1. Al2Pd9Nb in P4/mmm: r²SCAN E_f -0.59 eV/atom